Compound  Case  Functional  Remark  Result
one Br atom on unsupported monolayer graphene containing a six-atom ring vacancy with substitutional N at its 6 edge sites  at the transition state for passing through  r2SCAN+rVV10  within the noise  maximum guest harmonic frequency in the rigid-sheet approximation 88 cm-1; 2nd highest harmonic wavenumber of the guest with the sheet frozen 60 cm-1; harmonic wavenumber of the guest with the sheet held still (3rd highest mode, negative if imaginary) -28 cm-1
one CH4 molecule on free-standing graphene with a six-atom hole (one ring) whose 6 rim atoms are replaced by N  at the transition state for passing through  r2SCAN+rVV10  the molecule can also react with the sheet  7th highest harmonic vibrational frequency of the guest with the sheet fixed 1319 cm-1; 8th highest harmonic vibrational frequency of the guest with the sheet fixed 1300 cm-1; 9th highest harmonic vibrational frequency of the guest with the sheet fixed 1289 cm-1; 10th highest harmonic vibrational frequency of the guest with the sheet fixed 421 cm-1; 11th highest harmonic vibrational frequency of the guest with the sheet fixed 402 cm-1; 12th highest harmonic vibrational frequency of the guest with the sheet fixed 216 cm-1
single Xe atom on a pristine freestanding hexagonal SiO2 bilayer  at the transition state for passing through  r2SCAN+rVV10  -  maximum guest harmonic frequency in the rigid-sheet approximation 176 cm-1; 2nd highest harmonic wavenumber of the guest with the sheet frozen 175 cm-1
one HF molecule on free-standing monolayer h-BN with a four-atom hole (one N and its three neighbours) whose 6 rim atoms are replaced by O  at the transition state for passing through  r2SCAN+rVV10  -  maximum guest harmonic frequency in the rigid-sheet approximation 3843 cm-1; 2nd highest harmonic wavenumber of the guest with the sheet frozen 676 cm-1; 3rd highest harmonic wavenumber of the guest with the sheet frozen 353 cm-1; 4th highest harmonic vibrational frequency of the guest with the sheet fixed 274 cm-1; 5th highest harmonic vibrational frequency of the guest with the sheet fixed 216 cm-1; frozen-sheet imaginary wave number ν̃‡ along the reaction coordinate 114 cm-1
one Br atom on free-standing monolayer h-BN with a divacancy  at the transition state for passing through  r2SCAN+rVV10  bonds of the sheet break open  maximum guest harmonic frequency in the rigid-sheet approximation 326 cm-1; 2nd highest harmonic wavenumber of the guest with the sheet frozen 279 cm-1
one Se atom on free-standing pristine monolayer h-BN  where it lands  r2SCAN+rVV10  within the noise  2nd highest harmonic wavenumber of the guest with the sheet frozen 76 cm-1; 3rd highest harmonic wavenumber of the guest with the sheet frozen 74 cm-1
one Ar atom on free-standing graphene with a ten-atom hole (two fused rings) whose 8 rim atoms each carry one H  at the transition state for passing through  r2SCAN+rVV10  -  maximum guest harmonic frequency in the rigid-sheet approximation 156 cm-1
one Ne atom + pristine 1L-WS2 (1H phase, no substrate)  at the transition state for passing through  r2SCAN+rVV10  -  maximum guest harmonic frequency in the rigid-sheet approximation 494 cm-1; 2nd highest harmonic wavenumber of the guest with the sheet frozen 483 cm-1; real wavenumber along the path with the sheet held still 202 cm-1
one Xe atom on free-standing graphene with a ten-atom hole (two fused rings) whose 8 rim atoms each carry one H  at the transition state for passing through  r2SCAN+rVV10  -  maximum guest harmonic frequency in the rigid-sheet approximation 105 cm-1
one Ar atom on free-standing monolayer h-BN with a divacancy  at the transition state for passing through  r2SCAN+rVV10  bonds of the sheet break open  maximum guest harmonic frequency in the rigid-sheet approximation 334 cm-1; 2nd highest harmonic wavenumber of the guest with the sheet frozen 321 cm-1
one Cl atom on free-standing graphene with a single C vacancy  at the transition state for passing through  r2SCAN+rVV10  -  maximum guest harmonic frequency in the rigid-sheet approximation 547 cm-1; 2nd highest harmonic wavenumber of the guest with the sheet frozen 490 cm-1; harmonic wavenumber of the guest with the sheet held still (3rd highest mode, negative if imaginary) -230 cm-1
single Kr atom on a pristine freestanding hexagonal SiO2 bilayer  at the transition state for passing through  r2SCAN+rVV10  -  maximum guest harmonic frequency in the rigid-sheet approximation 195 cm-1; 2nd highest harmonic wavenumber of the guest with the sheet frozen 194 cm-1
one He atom on unsupported monolayer graphene containing a six-atom ring vacancy with substitutional O at its 6 edge sites  at the transition state for passing through  r2SCAN+rVV10  -  maximum guest harmonic frequency in the rigid-sheet approximation 149 cm-1; 2nd highest harmonic wavenumber of the guest with the sheet frozen 115 cm-1
atomic hydrogen (one atom) on free-standing single-layer graphene with one V_C defect  where it lands  r2SCAN+rVV10  -  maximum guest harmonic frequency in the rigid-sheet approximation 3137 cm-1; 2nd highest harmonic wavenumber of the guest with the sheet frozen 1248 cm-1; 3rd highest harmonic wavenumber of the guest with the sheet frozen 895 cm-1
one Ne atom on free-standing graphene with a ten-atom hole (two fused rings) whose 8 rim atoms each carry one H  at the transition state for passing through  r2SCAN+rVV10  within the noise  2nd highest harmonic wavenumber of the guest with the sheet frozen 31 cm-1; frozen-sheet imaginary wave number ν̃‡ along the reaction coordinate 82 cm-1
one Xe atom on free-standing monolayer h-BN with a six-atom hole (one ring) whose 6 rim atoms each carry one H  at the transition state for passing through  r2SCAN+rVV10  -  maximum guest harmonic frequency in the rigid-sheet approximation 124 cm-1; 2nd highest harmonic wavenumber of the guest with the sheet frozen 121 cm-1